Crystal, Case, Method, Remark, Result
isolated neutral Zr–Tl diatomic system, "lowest electronic state found, the interaction energy over the bare nuclei's repulsion", scalar-relativistic r2SCAN, not checked against measurements, interatomic screening function at 0.8 Å separation 0.0124; interatomic screening function at 0.9 Å separation 0.00856; interatomic screening function at 1 Å separation 0.00599
isolated neutral Li–C diatomic system, "lowest electronic state found, the interaction energy over the bare nuclei's repulsion", scalar-relativistic r2SCAN, not checked against measurements, interatomic screening function at 0.6 Å separation 0.0835; interatomic screening function at 0.7 Å separation 0.0625; interatomic screening function at 0.8 Å separation 0.0484; interatomic screening function at 0.9 Å separation 0.0375; interatomic screening function at 1 Å separation 0.0280; interatomic screening function at 1.1 Å separation 0.0199
isolated neutral Mg–W diatomic system, "lowest electronic state found, the interaction energy over the bare nuclei's repulsion", scalar-relativistic r2SCAN, "not checked against measurements; lacks spin-orbit coupling, which matters here", interatomic screening function at 1.5 Å separation 0.00177; interatomic screening function at 1.6 Å separation 0.00137; interatomic screening function at 1.8 Å separation 0.000777; interatomic screening function at 2 Å separation 0.000360; interatomic screening function at 2.2 Å separation 9.47e-05; interatomic screening function at 2.4 Å separation -6.29e-05
an isolated pair of neutral Xe and Tl atoms, "lowest electronic state found, the interaction energy over the bare nuclei's repulsion", scalar-relativistic r2SCAN, not checked against measurements, interatomic screening function at 0.9 Å separation 0.00857; interatomic screening function at 1 Å separation 0.00607; interatomic screening function at 1.1 Å separation 0.00432
isolated neutral Rb–Y diatomic system, "lowest electronic state found, the interaction energy over the bare nuclei's repulsion", scalar-relativistic r2SCAN, not checked against measurements, interatomic screening function at 2.2 Å separation 0.000329; interatomic screening function at 2.4 Å separation 0.000176; interatomic screening function at 2.6 Å separation 8.44e-05; interatomic screening function at 2.8 Å separation 2.58e-05; interatomic screening function at 3 Å separation -1.28e-05; interatomic screening function at 3.25 Å separation -4.04e-05
isolated neutral Ca–I diatomic system, "lowest electronic state found, the interaction energy over the bare nuclei's repulsion", scalar-relativistic r2SCAN, not checked against measurements, interatomic screening function at 1.2 Å separation 0.00695; interatomic screening function at 1.3 Å separation 0.00525; interatomic screening function at 1.4 Å separation 0.00399; interatomic screening function at 1.5 Å separation 0.00301; interatomic screening function at 1.6 Å separation 0.00222; interatomic screening function at 1.8 Å separation 0.00108
isolated neutral I–Xe diatomic system, "lowest electronic state found, the interaction energy over the bare nuclei's repulsion", scalar-relativistic r2SCAN, not checked against measurements, interatomic screening function at 0.8 Å separation 0.0158; interatomic screening function at 0.9 Å separation 0.0115; interatomic screening function at 1 Å separation 0.00841; interatomic screening function at 1.1 Å separation 0.00627; interatomic screening function at 1.2 Å separation 0.00476; interatomic screening function at 1.3 Å separation 0.00366
an isolated pair of neutral K and Ir atoms, "lowest electronic state found, the interaction energy over the bare nuclei's repulsion", scalar-relativistic r2SCAN, "not checked against measurements; lacks spin-orbit coupling, which matters here", interatomic screening function at 1 Å separation 0.00661; interatomic screening function at 1.1 Å separation 0.00454; interatomic screening function at 1.2 Å separation 0.00311; interatomic screening function at 1.3 Å separation 0.00209; interatomic screening function at 1.4 Å separation 0.00138; interatomic screening function at 1.5 Å separation 0.000872
an isolated pair of neutral B and Fe atoms, "lowest electronic state found, the interaction energy over the bare nuclei's repulsion", scalar-relativistic r2SCAN, not checked against measurements, interatomic screening function at 0.1 Å separation 0.499; interatomic screening function at 0.125 Å separation 0.436; interatomic screening function at 0.15 Å separation 0.383; interatomic screening function at 0.2 Å separation 0.295; interatomic screening function at 0.25 Å separation 0.227; interatomic screening function at 0.3 Å separation 0.177
isolated neutral K–Tc diatomic system, "lowest electronic state found, the interaction energy over the bare nuclei's repulsion", scalar-relativistic r2SCAN, not checked against measurements; r2SCAN's free Tc atom has a configuration that isn't the lowest in CCSD(T), interatomic screening function at 1.5 Å separation 0.00185; interatomic screening function at 1.6 Å separation 0.00127; interatomic screening function at 1.8 Å separation 0.000610; interatomic screening function at 2 Å separation 0.000331; interatomic screening function at 2.2 Å separation 0.000144; interatomic screening function at 2.4 Å separation 1.62e-05
isolated neutral Al–Cu diatomic system, "lowest electronic state found, the interaction energy over the bare nuclei's repulsion", scalar-relativistic r2SCAN, not checked against measurements, interatomic screening function at 1.8 Å separation -0.000251; interatomic screening function at 2 Å separation -0.000742
isolated neutral Be–Zn diatomic system, "lowest electronic state found, the interaction energy over the bare nuclei's repulsion", scalar-relativistic r2SCAN, not checked against measurements, interatomic screening function at 0.8 Å separation 0.0255; interatomic screening function at 0.9 Å separation 0.0185; interatomic screening function at 1 Å separation 0.0139; interatomic screening function at 1.1 Å separation 0.0107; interatomic screening function at 1.2 Å separation 0.00816; interatomic screening function at 1.3 Å separation 0.00621
an isolated pair of neutral K and As atoms, "lowest electronic state found, the interaction energy over the bare nuclei's repulsion", scalar-relativistic r2SCAN, not checked against measurements, interatomic screening function at 0.5 Å separation 0.0657; interatomic screening function at 0.6 Å separation 0.0433; interatomic screening function at 0.7 Å separation 0.0304; interatomic screening function at 0.8 Å separation 0.0225; interatomic screening function at 0.9 Å separation 0.0168; interatomic screening function at 1 Å separation 0.0124
isolated neutral Ar–Sr diatomic system, "lowest electronic state found, the interaction energy over the bare nuclei's repulsion", scalar-relativistic r2SCAN, not checked against measurements, interatomic screening function at 0.6 Å separation 0.0451; interatomic screening function at 0.7 Å separation 0.0332; interatomic screening function at 0.8 Å separation 0.0251; interatomic screening function at 0.9 Å separation 0.0190; interatomic screening function at 1 Å separation 0.0142; interatomic screening function at 1.1 Å separation 0.0108
isolated neutral Ga–I diatomic system, "lowest electronic state found, the interaction energy over the bare nuclei's repulsion", scalar-relativistic r2SCAN, not checked against measurements, interatomic screening function at 0.3 Å separation 0.125; interatomic screening function at 0.35 Å separation 0.0982; interatomic screening function at 0.4 Å separation 0.0792; interatomic screening function at 0.45 Å separation 0.0628; interatomic screening function at 0.5 Å separation 0.0500; interatomic screening function at 0.6 Å separation 0.0334
an isolated pair of neutral N and Ar atoms, "lowest electronic state found, the interaction energy over the bare nuclei's repulsion", scalar-relativistic r2SCAN, not checked against measurements, interatomic screening function at 0.8 Å separation 0.0331; interatomic screening function at 0.9 Å separation 0.0217; interatomic screening function at 1 Å separation 0.0143; interatomic screening function at 1.1 Å separation 0.00961; interatomic screening function at 1.2 Å separation 0.00673; interatomic screening function at 1.3 Å separation 0.00497
isolated neutral N–Cd diatomic system, "lowest electronic state found, the interaction energy over the bare nuclei's repulsion", scalar-relativistic r2SCAN, not checked against measurements, interatomic screening function at 1 Å separation 0.0106; interatomic screening function at 1.1 Å separation 0.00738; interatomic screening function at 1.2 Å separation 0.00510; interatomic screening function at 1.3 Å separation 0.00346; interatomic screening function at 1.4 Å separation 0.00229; interatomic screening function at 1.5 Å separation 0.00148
isolated neutral Ta–Re diatomic system, "lowest electronic state found, the interaction energy over the bare nuclei's repulsion", scalar-relativistic r2SCAN, not checked against measurements, interatomic screening function at 1 Å separation 0.00333
isolated neutral Nb–Ag diatomic system, "lowest electronic state found, the interaction energy over the bare nuclei's repulsion", scalar-relativistic r2SCAN, not checked against measurements, interatomic screening function at 0.7 Å separation 0.0239; interatomic screening function at 0.8 Å separation 0.0160; interatomic screening function at 0.9 Å separation 0.0107; interatomic screening function at 1 Å separation 0.00731; interatomic screening function at 1.1 Å separation 0.00506; interatomic screening function at 1.2 Å separation 0.00354
isolated neutral F–Sc diatomic system, "lowest electronic state found, the interaction energy over the bare nuclei's repulsion", scalar-relativistic r2SCAN, not checked against measurements, interatomic screening function at 0.4 Å separation 0.127; interatomic screening function at 0.45 Å separation 0.106; interatomic screening function at 0.5 Å separation 0.0867; interatomic screening function at 0.6 Å separation 0.0558; interatomic screening function at 0.7 Å separation 0.0359; interatomic screening function at 0.8 Å separation 0.0235
isolated neutral C–Y diatomic system, "lowest electronic state found, the interaction energy over the bare nuclei's repulsion", scalar-relativistic r2SCAN, not checked against measurements, interatomic screening function at 0.4 Å separation 0.115; interatomic screening function at 0.45 Å separation 0.0936; interatomic screening function at 0.5 Å separation 0.0773; interatomic screening function at 0.6 Å separation 0.0542; interatomic screening function at 0.7 Å separation 0.0381; interatomic screening function at 0.8 Å separation 0.0260
isolated neutral Rh–Lu diatomic system, "lowest electronic state found, the interaction energy over the bare nuclei's repulsion", scalar-relativistic r2SCAN, not checked against measurements, interatomic screening function at 0.8 Å separation 0.0106; interatomic screening function at 0.9 Å separation 0.00692; interatomic screening function at 1 Å separation 0.00453; interatomic screening function at 1.1 Å separation 0.00297; interatomic screening function at 1.2 Å separation 0.00192; interatomic screening function at 1.3 Å separation 0.00121
isolated neutral Pt–Bi diatomic system, "lowest electronic state found, the interaction energy over the bare nuclei's repulsion", scalar-relativistic r2SCAN, not checked against measurements, interatomic screening function at 0.45 Å separation 0.0404; interatomic screening function at 0.5 Å separation 0.0313; interatomic screening function at 0.6 Å separation 0.0198; interatomic screening function at 0.7 Å separation 0.0132; interatomic screening function at 0.8 Å separation 0.00888; interatomic screening function at 0.9 Å separation 0.00611
isolated neutral Cd–I diatomic system, "lowest electronic state found, the interaction energy over the bare nuclei's repulsion", scalar-relativistic r2SCAN, not checked against measurements, interatomic screening function at 0.35 Å separation 0.0894; interatomic screening function at 0.4 Å separation 0.0712; interatomic screening function at 0.45 Å separation 0.0581; interatomic screening function at 0.5 Å separation 0.0480; interatomic screening function at 0.6 Å separation 0.0327; interatomic screening function at 0.7 Å separation 0.0222